{"formula": "rhombohedral Y₄La", "sg": "R3̄m, #166", "case": "(0001) facet, 14.4 Å film", "xc": "DFT (r2SCAN)", "specific surface energy [J m-2]": 0.98}
{"formula": "monoclinic In₂SrI₄", "sg": "C2/m, #12", "case": "(1 1 0) facet, 13.3 Å film", "xc": "hybrid DFT (HSE06)", "specific surface energy [J m-2]": 0.12}
{"formula": "triclinic Mo₂W₂Ta₃", "sg": "P1̄, #2", "case": "(0 1 0) facet, 11.9 Å film", "xc": "EAM (force field)", "specific surface energy [J m-2]": 2.50}
{"formula": "tetragonal RhZrMg", "sg": "P4/nmm, #129", "case": "(1 0 0) facet, 13.0 Å film", "xc": "hybrid DFT (HSE06)", "remark": "doubtful: it includes the strain energy of another functional's geometry", "specific surface energy [J m-2]": 1.83}